Simulation summary

When RbSr3Cu11CoO16 in C2/m is calculated with DFT-HSE06, the volume is 14 Å3/atom.
We ran DFT-r2SCAN on the (02-21) facet of TlMg$_{7}$Zn$_{6}$Te$_{7}$Se$_{7}$ in R3 (remark: may be polar) and found that its surface energy γ is 0.4 J/m2.
When vanadyl molybdate in Pnma is calculated with DFT-r2SCAN, the elastic shear modulus is 39 GPa and the Young's modulus E is 100 GPa.
We ran DFT-r2SCAN on the (221) facet of Cu$_{16}$Cd$_{7}$PdSi$_{8}$Te$_{8}$S$_{24}$ in Cm (remark: may be polar) and found that its surface energy γ is 0.5 J/m2.
We ran r²SCAN, for its lowest face on CsTi4Ru10Al4As2 in I4/mmm and found that its E$_{surf}$ is 0.30 J/m2.
We ran DFT-r2SCAN on Hf$_{12}$TlPbGe$_{4}$C$_{6}$ in P-6 and found that its E$_{f}$ is -0.8 eV atom⁻¹.
When Mn$_{2}$Ta$_{3}$S$_{6}$ in C222$_{1}$ is calculated with r²SCAN+rVV10 (remark: the magnetic order is undecided), the magnetization M is 0.0 μB per atom.
We ran r²SCAN+rVV10 on GaAl$_{2}$As$_{3}$ in Cc and found that its volumetric mass density is 4.26 g/cm3, its E$_{compound}$ − E$_{competing}$ phases is 4 meV per atom and its atomization energy per atom is 3.83 eV atom⁻¹.
We ran RPBE on the (0001) facet of TlHf$_{21}$Sb$_{13}$N$_{15}$ in R3 (slab: large) and found that its DFT-RPBE adsorption energy E$_{ads}$ of H is -0.28 eV.
When CuIn11W12O48 in Cm is calculated with r²SCAN+U, the E$_{f}$ is -2.0 eV atom⁻¹.
We ran DFT-r2SCAN on the (01-15) surface of YAuS2 in R-3m and found that its surface energy γ is 0.5 J/m2.
We ran r²SCAN+rVV10 on K$_{2}$Na$_{2}$TlHg$_{2}$VS$_{8}$ in P222 and found that its magnetization M is 0.0 μB per atom.
When AlHfO$_{3}$F in Pc is calculated with DFT-HSE06, the theoretical E$_{gap}$ is 6.5 eV.
We ran DFT-r2SCAN on Na$_{6}$Ca$_{4}$(O$_{2}$)(SO$_{4}$)$_{6}$ in P3 and found that its self-trapping energy for holes is 1.89 eV and its self-trapped hole (STH) level above E$_{v}$ is 3.87 eV.
When the (111) facet of inverse perovskite La$_{3}$InN is calculated with DFT-PBEsol, the electron work function is 3.2 eV.
When the (013) facet of ZrMnGe in Pnma is calculated with DFT-r2SCAN, the surface energy γ is 1.9 J/m2.
When AcSi in Cmcm is calculated with r²SCAN+rVV10, the volume is 28 Å3/atom.
When the (110) surface of Pd2MnSn in Fm-3m is calculated with DFT-r2SCAN (remark: on (110)), the r2SCAN H$_{2}$S(g) dissociative chemisorption barrier is 0.00 eV.
We ran a learned potential, on slabs that it relaxed and DFT didn't on Zr$_{3}$GeO$_{8}$ in I-42m and found that its weighted surface energy ⟨γ⟩ from the Wulff construction (slabs optimised with an ML potential, not with DFT) is 1.76 J/m2, its relative area of the predominant {hkl} family on the equilibrium crystal shape (ECS), from MLIP-optimized slabs without DFT reoptimization is 32 %, its equilibrium morphology flatness from MLFF-optimised slabs without DFT re-optimisation is 1.08, its elongation of the equilibrium crystal shape from slabs relaxed with a machine-learned potential rather than DFT is 1 and its ECS sphericity from MLFF-relaxed slabs without DFT relaxation is 0.96.
When the (010) facet of Nb$_{6}$I$_{13}$F in Aea2 (slab: large) is calculated with the study of adsorption in HSE06 (starting from r²SCAN+rVV10's structures), the energy of adsorption of CO from the Heyd–Scuseria–Ernzerhof (HSE06) functional is -0.65 eV.
We ran DFT-PBEsol on the (0001) facet of Cu$_{3}$Ta$_{7}$O$_{19}$ in P6$_{3}$/m and found that its surface energy γ is 1.4 J/m2.
We ran DFT-r2SCAN on Sc$_{6}$Sn$_{2}$B in Fm-3m and found that its volumetric mass density is 4.47 g/cm3, its E$_{compound}$ − E$_{competing}$ phases is 15 meV per atom, its atomization energy per atom is 4.69 eV atom⁻¹ and its DOS at the Fermi level is 0.61 per eV per atom.
When cubic lanthanum oxide is calculated with DFT-r2SCAN, the volumetric mass density is 5.88 g/cm3, the E$_{compound}$ − E$_{competing}$ phases is -443 meV per atom and the atomization energy per atom is 6.96 eV atom⁻¹. Experiment gives it a density of 5.898 g/cm³ (cubic). Experiment gives La2O3 (P-3m1) a cohesive energy of 6.98 eV per atom (atomization enthalpy at 298 K, from measured heats, thermochemical cycle).
We ran DFT-r2SCAN on Al$_{2}$WO$_{6}$ in P4$_{2}$/mnm and found that its electronic dielectric constant used for the polaron calculation is 4.49, its static relative permittivity ε$_{s}$ entering the polaron model is 19.4 and its mean LO-phonon energy E$_{LO}$ is 95 meV.
We ran DFT-HSE06 on NaTaWSi4As2P6 in Pmma and found that its theoretical smallest valence-to-conduction band separation at the same k-point is 1.02 eV.
When the (0001) surface of BiSbO3(SeO4) in P-3 is calculated with r²SCAN+rVV10, the semilocal IP is 9.41 eV and the semilocal EA is 6.46 eV.
When Ta2CTe2 in P-3c1 is calculated with rev-vdW-DF2, the E$_{f}$ is -0.5 eV atom⁻¹.
When the (10-13) facet of ThRuAlH$_{2}$ in P6$_{3}$/mmc is calculated with DFT-r2SCAN, the surface energy γ is 1.3 J/m2.
We ran DFT-HSE06 on Sr$_{4}$Bi$_{2}$O in P2$_{1}$/c and found that its theoretical smallest valence-to-conduction band separation at the same k-point is 0.97 eV.
We ran DFT-r2SCAN on PbZr$_{3}$N$_{2}$ in P-6m2 and found that its magnetization M is 0.0 μB per atom.
We ran r²SCAN+U on Mn$_{15}$O$_{16}$ in Immm (remark: the magnetic order is undecided) and found that its magnetization M is 0.2 μB per atom.
We ran DFT-r2SCAN on the (0001) facet of Ni$_{4}$CoTe$_{8}$ in P-3m1 (spin polarization neglected) and found that its electron work function is 4.6 eV.